Calculated properties

SCC-DFTB (tight binding) gives hcp Ag(101̄0) [P6₃/mmc, #194] (9.9 Å film) a surface energy of 1.09 J/m2. As measured, Ag (Fm-3m) has a mean surface energy of 1.14 J/m².

BLYP gives the (110) surface of monoclinic Nb6C5 [C2/m] (13.5 Å film) (remark: doubtful: it includes the strain energy of another functional's geometry) a surface energy of 2.23 J/m2.